{"formula": "Ir2CoNi", "sg": "I-4m2", "xc": "MACE-MPA-0 (machine-learned potential)", "modulus of rigidity (Hill average) [GPa]": 141.2, "modulus of elasticity (Hill average) [GPa]": 364.0, "elastic constant C11 [GPa]": 409.6, "elastic constant C12 [GPa]": 223.0, "elastic constant C13 [GPa]": 213.9, "elastic constant C33 [GPa]": 472.1}
{"formula": "InGaSb2", "sg": "C222", "case": "silicon-on-indium substitution (SiIn), 1-in-8 replacement", "xc": "OFR2", "DOS within ~0.4 eV of E_F [states/eV per atom]": 0.421}
{"formula": "Ta7Nb", "sg": "I4/mmm", "xc": "HSE06", "calculated E_g [eV]": 0.00}
{"formula": "Pb6SSe3Te2", "sg": "Pmm2", "case": "bismuth-on-lead substitution (BiPb) (site 1 of 6), 1-in-24 replacement", "xc": "r²SCAN-L", "remark": "doubtful: it includes the strain energy of another functional's geometry", "ΔE_sub [eV]": 0.92}
{"formula": "Hf3Si3N8", "sg": "C2", "case": "gallium-on-silicon substitution (GaSi) (site 2 of 2), 1-in-6 replacement", "xc": "r2SCAN", "total magnetic moment per cell [μ_B]": 1, "max. atomic spin moment m_s [μ_B]": 0.201}
{"formula": "AgCu5", "sg": "Amm2", "xc": "r2SCAN", "calculated E_g [eV]": 0.00}
{"formula": "YbGd2In3", "sg": "P-3m1", "xc": "HSE03", "calculated E_g [eV]": 0.00}
{"formula": "Mg2RhAu", "sg": "P4/mmm", "case": "neutral rhodium vacancy (VRh), 32-atom simulation cell, with respect to the elemental phases", "xc": "r²SCAN+SOC", "remark": "doubtful: it includes the strain energy of another functional's geometry", "defect formation enthalpy ΔH_f [eV]": 1.49}